DFT results

## La4Ga6O15 [Ima2], (101) surface
r²SCAN results
specific surface energy: 1.17 J m-2

## lutetium tungsten nitride LuWN₂ [No. 62], (102) surface plane
r2SCAN+rVV10 results
specific surface energy: 2.59 J m-2

## iron gallium silicide Fe₅Ga₂Si [No. 12], (010) surface plane
r²SCAN results
specific surface energy: 1.66 J m-2

## Sc4MgIn3 [I4/mmm], (001) surface
r²SCAN results
specific surface energy: 1.40 J m-2